Calculated properties

supported Pt_3 cluster on bare NiAl(110), energetically preferred flat adsorption geometry
functional: r2SCAN+rVV10
shortest Pt-Pt distance in the cluster: 2.64 Å
nearest-neighbour distance to surface Al: 2.37 Å
total Bader charge of the cluster: -3.19 e
net Hirshfeld spin moment of the cluster: 0.0 μB
cluster–support adhesion energy, E_adh (gas-phase cluster fixed in the adsorbed geometry as reference, positive for binding): 12.24 eV